Simulation summary

| compound | space group | case | theory | remark | result |
|---|---|---|---|---|---|
| NbAu2(11-20) | P6/mmm, no. 191 | 6.9 Å thick layer | rev-vdW-DF2 | doubtful: it includes the strain energy of another functional's geometry | surface energy 2.09 J/m² |
| Cs2Ag2TiS4 | P42/mcm | Sb substituting for Ti, 1 in 4 | SCAN+rVV10 | doubtful: it includes the strain energy of another functional's geometry | substitution energy 5.59 eV |